{"compound": "Pa3Au4Zn2(112) surface", "space_group": "C2/m", "method": "r2SCAN+rVV10", "work function Φ [eV]": 3.8}